compound, case, method, remark, "transition-state destabilisation relative to the clean surface, both energies referenced to the gas (positive = less stable) [eV]"
the reaction HCOOH* → COOH* + H* on Ru(0001) precovered with 1.3 cod per nm², "1.59 nm² cell, cod: 1,5-cyclooctadiene", RPBE//rev-vdW-DF2, the clean surface's cell may differ in width, 0.12
H2O* decomposition to OH* + H* over Rh(211) in the presence of coadsorbed ethylcyclopentadienyl (EtCp) at 1.7 nm⁻², 1.78 nm² of surface per periodic cell, rev-vdW-DF2, this method missed its lab check on clean surfaces' barriers; the clean surface's cell may differ in width, 0.12